Computed values

LaYZnAl intermetallic (F4̄3m, cubic) | DFT-r2SCAN | La-5d N(EF) per eV per La atom: 0.98 | La-4f N(EF) per eV per La atom: 0.10 | Y-4d N(EF) per eV per Y atom: 1.06 | Zn-3d N(EF) per eV per Zn atom: 0.012 | Al-3p N(EF) per eV per Al atom: 0.18
Nb₂Se₃ (niobium selenide) (P3m1, trigonal) | r2SCAN+rVV10 | Nb-4d N(EF) per eV per Nb atom: 0.94 | Se-4p N(EF) per eV per Se atom: 0.12
Ag4OF2 (I4/mmm) | DFT-r2SCAN | Ag-4d N(EF) per eV per Ag atom: 0.082 | O-2p N(EF) per eV per O atom: 0.16 | F-2p N(EF) per eV per F atom: 0.029
Sr₃In₂ intermetallic (C2/c, monoclinic) | DFT-r2SCAN | Sr-4d N(EF) per eV per Sr atom: 0.50 | In-5s N(EF) per eV per In atom: 0.023 | In-5p N(EF) per eV per In atom: 0.80
Zr₂Rh₆B (zirconium rhodium boride) (Fm3̄m, cubic) | DFT-r2SCAN | Zr-4d N(EF) per eV per Zr atom: 0.14 | Rh-4d N(EF) per eV per Rh atom: 0.88 | B-2p N(EF) per eV per B atom: 0.082
ScFe₅ intermetallic (F4̄3m, cubic) | DFT-r2SCAN | Sc-3d N(EF) per eV per Sc atom: 0.40 | Fe-3d N(EF) per eV per Fe atom: 0.46
Ca₂Cu₂Ge₃ (calcium copper germanide) (Cmcm, orthorhombic) | DFT-r2SCAN | Ca-3d N(EF) per eV per Ca atom: 0.29 | Cu-3d N(EF) per eV per Cu atom: 0.14 | Ge-4s N(EF) per eV per Ge atom: 0.020 | Ge-4p N(EF) per eV per Ge atom: 0.37
Zr₄AuSnC₂ (zirconium gold tin carbide) (P6̄m2, hexagonal) | DFT-r2SCAN | Zr-4d N(EF) per eV per Zr atom: 0.79 | Au-5d N(EF) per eV per Au atom: 0.097 | Sn-5s N(EF) per eV per Sn atom: 0.015 | Sn-5p N(EF) per eV per Sn atom: 0.16 | C-2p N(EF) per eV per C atom: 0.12
Ba6Cu2Al (Immm) | DFT-r2SCAN | Ba-5d N(EF) per eV per Ba atom: 0.80 | Cu-3d N(EF) per eV per Cu atom: 0.044 | Al-3p N(EF) per eV per Al atom: 0.92
La₆Bi₃Sb₂Te (C2/m, monoclinic) | r2SCAN+rVV10 | La-5d N(EF) per eV per La atom: 0.35 | La-4f N(EF) per eV per La atom: 0.048 | Bi-6s N(EF) per eV per Bi atom: 0.001 | Bi-6p N(EF) per eV per Bi atom: 0.063 | Sb-5s N(EF) per eV per Sb atom: 0.001 | Sb-5p N(EF) per eV per Sb atom: 0.056
Y8Ni2S (C2/m) | DFT-r2SCAN | Y-4d N(EF) per eV per Y atom: 0.77 | Ni-3d N(EF) per eV per Ni atom: 0.23 | S-3p N(EF) per eV per S atom: 0.042
HfPd intermetallic (Cmcm, orthorhombic) | DFT-r2SCAN | Hf-5d N(EF) per eV per Hf atom: 0.76 | Pd-4d N(EF) per eV per Pd atom: 0.11
SrAg₃In₆ intermetallic (P2₁/m, monoclinic) | DFT-r2SCAN | Sr-4d N(EF) per eV per Sr atom: 0.35 | Ag-4d N(EF) per eV per Ag atom: 0.046 | In-5s N(EF) per eV per In atom: 0.090 | In-5p N(EF) per eV per In atom: 0.32
A15 Zr3Sn (Pm-3n) | DFT-r2SCAN | Zr-4d N(EF) per eV per Zr atom: 1.11 | Sn-5s N(EF) per eV per Sn atom: 0.028 | Sn-5p N(EF) per eV per Sn atom: 0.28
ScRu₆Ga₅ intermetallic (Immm, orthorhombic) | DFT-r2SCAN | Sc-3d N(EF) per eV per Sc atom: 0.19 | Ru-4d N(EF) per eV per Ru atom: 1.24 | Ga-4s N(EF) per eV per Ga atom: 0.018 | Ga-4p N(EF) per eV per Ga atom: 0.14
FeIr₃ intermetallic (C2/m, monoclinic) | DFT-r2SCAN | Fe-3d N(EF) per eV per Fe atom: 0.60 | Ir-5d N(EF) per eV per Ir atom: 0.60
Y2Ir2Zn3 (C2/m) | DFT-r2SCAN | Y-4d N(EF) per eV per Y atom: 0.62 | Ir-5d N(EF) per eV per Ir atom: 0.37 | Zn-3d N(EF) per eV per Zn atom: 0.012
LaMg6Ge2 (P4/mmm) | DFT-r2SCAN | La-5d N(EF) per eV per La atom: 0.52 | La-4f N(EF) per eV per La atom: 0.082 | Ge-4s N(EF) per eV per Ge atom: 0.045 | Ge-4p N(EF) per eV per Ge atom: 0.21
Ca₃Pd₄Sn₂ intermetallic (C2/m, monoclinic) | DFT-r2SCAN | Ca-3d N(EF) per eV per Ca atom: 0.23 | Pd-4d N(EF) per eV per Pd atom: 0.21 | Sn-5s N(EF) per eV per Sn atom: 0.038 | Sn-5p N(EF) per eV per Sn atom: 0.68
KFeTiSe₃ (potassium iron titanium selenide) (P2₁/m, monoclinic) | DFT-r2SCAN | Fe-3d N(EF) per eV per Fe atom: 0.51 | Ti-3d N(EF) per eV per Ti atom: 0.81 | Se-4p N(EF) per eV per Se atom: 0.056
YCu₄ intermetallic (I4/mmm, tetragonal) | DFT-r2SCAN | Y-4d N(EF) per eV per Y atom: 0.79 | Cu-3d N(EF) per eV per Cu atom: 0.089
Mn₃Sn intermetallic (Pmmn, orthorhombic) | DFT-r2SCAN | Mn-3d N(EF) per eV per Mn atom: 0.78 | Sn-5s N(EF) per eV per Sn atom: 0.011 | Sn-5p N(EF) per eV per Sn atom: 0.095
Ti3Rh2Zn3 (P-62m) | DFT-r2SCAN | Ti-3d N(EF) per eV per Ti atom: 1.04 | Rh-4d N(EF) per eV per Rh atom: 0.24 | Zn-3d N(EF) per eV per Zn atom: 0.012
Sc₆AsP₂Se₃ (C2/m, monoclinic) | DFT-r2SCAN | Sc-3d N(EF) per eV per Sc atom: 0.66 | As-4s N(EF) per eV per As atom: 0.004 | As-4p N(EF) per eV per As atom: 0.070 | P-3p N(EF) per eV per P atom: 0.046 | Se-4p N(EF) per eV per Se atom: 0.067